Cu2SiS3 [Imm2] by LDA => lowest optical phonon at the zone centre (negative if imaginary) 75.41 cm⁻¹
Cd4MgSe2Te3 [Imm2] by PET-OMat-S (machine-learned potential) => lowest optical phonon at the zone centre (negative if imaginary) 29.72 cm⁻¹